{"formula": "amorphous 1:2:1 indium-gallium-zinc oxide", "case": "In atom (bonded to 5 O; 3.81 Å from the defect) at an O vacancy holding one H (charge +1; as H on metal; the missing O was bonded to 2 Ga and 1 Zn; nearest metals Ga at 1.7 Å, Zn at 2.2 Å, Ga at 2.9 Å, Ga at 3.0 Å and Zn at 3.3 Å)", "xc": "LAK on r2SCAN geometries", "remark": "such values missed their lab check, which had only other elements; a learned potential made the glass; includes a lasting rearrangement of the glass", "C_Q(¹¹⁵In) [MHz]": 88}